Task: estimate the DFT (r2SCAN) result for MnCo2Ga3 intermetallic (space group P4/mmm) ((110) plane strained biaxially by -3.6%, remaining dimensions unchanged) (remark: without LO-TO splitting).
Answer: highest zone-center phonon frequency 287 cm-1

Task: estimate the vdW-DF3-opt2 result for GeSe (space group R-3m) (+3.6% shear strain between [1-100] and [11-20]).
Answer: lowest optical phonon at the zone centre (negative if imaginary) 58.36 cm⁻¹

In experiments on WS2 (R3m), the smallest direct gap is 2.06 eV (3R, 77 K, A exciton transition energy, exciton binding not added).
Q: What does HSE06+D3 give for 3R-WS2 (space group R3m)?
A: The calculated smallest direct gap is 2.427 eV.

Q: What does HSE06+D3 give for BClSe (space group Amm2) (uniaxial strain ∥ [010]: +2%, transverse dimensions constant)?
A: The calculated smallest direct gap is 2.966 eV, the energy relative to the unstrained cell is 0.231 meV/atom and the uniaxial stress, positive in tension is 0.191 GPa.

Task: estimate the DFT-LDA result for Pt4Pd3Si (space group I4/mmm) (+3.38% shear strain between [110] and [001]).
Answer: calculated band gap 0.00 eV

Task: estimate the MACE-MPA-0 (machine-learned potential) result for Cu3Ir4Ga2 (space group P-3m1) (remark: without LO-TO splitting).
Answer: highest zone-center phonon frequency 204 cm-1

Task: estimate the PET-OMat-S (machine-learned potential) result for Al3As2In4P5 (space group R3m).
Answer: lowest optical phonon at the zone centre (negative if imaginary) 31.26 cm⁻¹

Q: What does hybrid DFT (HSE06) give for hcp Hf (space group P63/mmc) (-0.5% biaxial strain in the (10-10) plane)?
A: The density of states within about 0.2 eV of the Fermi level is 0.496 states/eV per atom, the mean Fermi velocity is 5.514 10⁵ m/s, the energy relative to the unstrained cell is 0.739 meV/atom and the mean in-plane stress, positive in tension is -1.008 GPa.

Q: What does hybrid DFT (HSE06) give for kesterite-type Cu2S4SnZn (uniaxially strained by -1.5% along [001])?
A: The calculated smallest direct gap is 1.290 eV.

Task: estimate the vdW-DF3-opt2 result for PdGe (space group P213) (at 15 GPa).
Answer: calculated band gap 0.00 eV

Q: What does DFT (r2SCAN) give for Pb6S2SeTe3 (space group Amm2)?
A: The volume is 31.6 Å³/atom.

Task: estimate the hybrid DFT (HSE06) result for Mg2CoSn (space group P63/mmc) (+1% uniaxial strain along [11-20]).
Answer: volume 17.9 Å³/atom

Task: estimate the rSCAN result for zirconium niobium vanadium nitride (ZrNbVN3) (space group P6322).
Answer: density of states within about 0.4 eV of the Fermi level 0.403 states/eV per atom, spin polarisation near the Fermi level -23.15 % and largest spin moment on one atom 1.330 μB

Task: estimate the hybrid DFT (HSE06) result for C15b MgNi4Y (remark: without LO-TO splitting).
Answer: highest zone-center phonon frequency 304 cm-1

Task: estimate the r2SCAN+rVV10 result for Mo2S5SeSn (space group Cm) ((001) plane strained biaxially by -2%).
Answer: volume 20.3 Å³/atom

Q: What does rSCAN give for LiO4RbS (space group F-43m)?
A: The calculated smallest direct gap is 5.652 eV.

Q: What does DFT (PBEsol) give for indium aluminum phosphide (InAl4P5) (space group I-4)?
A: The volume is 21.3 Å³/atom.

Task: estimate the HISS result for rhenium gallium carbide (Re2GaC) (space group R3m) (remark: without LO-TO splitting).
Answer: highest zone-center phonon frequency 724 cm-1

Q: What does vdW-DF3-opt2 give for AsCuGeSe (space group R3m)?
A: The formation energy is -0.12 eV/atom.

Q: What does r2SCAN+SOC give for 1T-Gd2CCl2 (space group P-3m1)?
A: The net magnetic moment is 2.79 μB/atom.

Task: estimate the DFT (r2SCAN) result for MgLu3N (space group Pm-3m).
Answer: bulk modulus 87 GPa

Q: What does hybrid DFT (HSE06) give for Ta4Au intermetallic (space group I4/m)?
A: The density of states within about 0.2 eV of the Fermi level is 0.684 states/eV per atom, the shear modulus (Hill average) is 60.83 GPa, the Young's modulus (Hill average) is 166.0 GPa, the elastic constant C11 is 284.0 GPa, the elastic constant C12 is 132.7 GPa and the elastic constant C13 is 185.2 GPa.

Q: What does DFT (r2SCAN) give for C2InO6Rb (space group R-3) (remark: doubtful)?
A: The hole mass (harmonic mean over directions) is 3.732 m_e.

Task: estimate the GW (G0W0 from r2SCAN) result for cesium thallium vanadium selenide (Cs2TlVSe4) (space group I-42m).
Answer: calculated smallest direct gap 3.203 eV

Task: estimate the MACE-MPA-0 (machine-learned potential) result for BaPd2Sn (space group R-3m).
Answer: lowest optical phonon at the zone centre (negative if imaginary) 43.48 cm⁻¹

Q: What does HISS give for Nb2RuAg (space group P4/mmm)?
A: The volume is 16.1 Å³/atom.

Q: What does HSE06+BSE give for LiMgGaO3 (space group Imm2) (on the lattice of LiMgInO3)?
A: The refractive index at 589 nm with excitons is 2.017.

Q: What does PBEsol+SOC give for platinum aluminum silicide (PtAlSi) (space group F-43m)?
A: The density of states within about 0.2 eV of the Fermi level is 0.314 states/eV per atom and the mean Fermi velocity is 8.987 10⁵ m/s.

Q: What does rVV10 give for Sn3ZnO4 (space group Amm2) (-3% biaxial strain in the (001) plane)?
A: The volume is 17.8 Å³/atom.

Task: estimate the GW (G0W0 from r2SCAN) result for Ruddlesden-Popper Ba2O4Zr ((001) plane strained biaxially by -4.5%, remaining dimensions unchanged).
Answer: calculated smallest direct gap 4.843 eV

Q: What does r2SCAN+D3(BJ) give for Br3ClI8 (space group P1)?
A: The mean distance from Cl to its nearest neighbour is 2.621 Å.

Q: What does optB88-vdW give for Co2Fe3 intermetallic (space group C2/m) ((001) plane strained biaxially by +2.4%)?
A: The net magnetic moment is 2.25 μB/atom.